First-principles data

With PET-MAD-S 1.6 (machine-learned potential), we obtain for Mg4CdSe5 in R3m an E_form of -1.33 eV/atom.

With revPBE+D3(BJ), we obtain for SnSeS in P1 (remark: doubtful: it includes the strain energy of another functional's geometry) an E_form of -0.50 eV/atom.

Calculations on AgCu2Al3 in C2 with PET-OMat-S (machine-learned potential) yield an E_form of -0.07 eV/atom.

With optB88-vdW, we obtain for HfZr3N4 in Cmmm an E_form of -2.08 eV/atom.

Calculations on BaSrNb6O12 in R3m with PBEsol yield an E_form of -2.30 eV/atom.

With PET-OMat-S (machine-learned potential), we obtain for ScNbS2Se2 in C2/m (remark: doubtful: it includes the strain energy of another functional's geometry) an E_form of -1.14 eV/atom.

Measurements on InAs (F-43m) find a formation enthalpy of -58.6 kJ/mol (298 K). Calculations on wurtzite InAs with r2SCAN yield an E_form of -0.39 eV/atom.

Measurements on Nb2C (β) find a formation enthalpy of -195 kJ/mol, or -0.67359 eV/atom (298.15 K). Calculations on Nb2C in P-3m1 with LDA (remark: doubtful: it includes the strain energy of another functional's geometry) yield an E_form of -0.52 eV/atom.

With PET-MAD-S 1.6+D3(BJ) (machine-learned potential), we obtain for Al4BSb5 in Imm2 an E_form of -0.04 eV/atom.

With SevenNet-l3i5 (machine-learned potential), we obtain for a nanosheet of MoSeS an E_form of -0.78 eV/atom.

With PET-MAD-S 1.6 (machine-learned potential), we obtain for Ta3B4 in Immm an E_form of -0.84 eV/atom.

With rev-vdW-DF2, we obtain for GeSb2S2Te2 in R3m an E_form of -0.19 eV/atom.

Calculations on SbI3Cl3F5 in P1 with SevenNet-0+D3(BJ) (machine-learned potential) yield an E_form of -1.25 eV/atom.

With MACE-MPA-0 (machine-learned potential), we obtain for MgSn2O5 in Cmcm an E_form of -2.06 eV/atom.

Calculations on a nanosheet of BiSbSeTe2 with rVV10 (remark: doubtful: it includes the strain energy of another functional's geometry) yield an E_form of -0.11 eV/atom.

With PBE+D3, we obtain for SnSi2S3O3 in P1 an E_form of -1.45 eV/atom.